Calculated properties

Formula	Symmetry	Case	Method	Result
RuCo3PdSi10	No. 8	at 12 GPa	rev-vdW-DF2	N(E) within ~0.4 eV of E_F 0.238 states/eV per atom
W2MoReS8	No. 156	-	DFT-PBE	N(E) within ~0.4 eV of E_F 0.251 states/eV per atom
Ti3Pt2CuAl6	No. 44	+2% biaxial strain in the (010) plane	DFT-PBE	N(E) within ~0.4 eV of E_F 0.526 states/eV per atom
Th2Co17	R-3m	+3% uniaxial strain along [11-20]	DFT (LDA)	N(E) within ~0.4 eV of E_F 1.386 states/eV per atom; spin polarization near E_F -49.16 %; largest local spin magnetic moment μ_spin 1.486 μB
MgTi11Si8	No. 83	-	optB88-vdW	N(E) within ~0.4 eV of E_F 0.753 states/eV per atom
YScCo2Ga10	Pmmm	-	optB88-vdW	N(E) within ~0.4 eV of E_F 0.356 states/eV per atom
Lu2CoRu5B4	Cmmm	+2% biaxial strain in the (010) plane, other dimensions held	DFT-PBE	N(E) within ~0.4 eV of E_F 0.679 states/eV per atom
ordered Zn0.5Cd0.5Ni2O4	No. 119	-	DFT-PBE	N(E) within ~0.4 eV of E_F 0.489 states/eV per atom; spin polarization near E_F 82.82 %; largest local spin magnetic moment μ_spin 0.772 μB
TaSiC2	No. 6	-	DFT-PBEsol	N(E) within ~0.4 eV of E_F 0.353 states/eV per atom
PbSi7C4Ge4	No. 156	-	revTPSS	N(E) within ~0.4 eV of E_F 0.156 states/eV per atom
filled skutterudite CaFe4Sb12	-	-	DFT-PBE	N(E) within ~0.4 eV of E_F 0.523 states/eV per atom; spin polarization near E_F -55.25 %; largest local spin magnetic moment μ_spin 0.516 μB
ordered Hf0.5Ti0.5TaO4	No. 35	-	PW91	N(E) within ~0.4 eV of E_F 0.446 states/eV per atom; spin polarization near E_F 41.91 %; largest local spin magnetic moment μ_spin 0.711 μB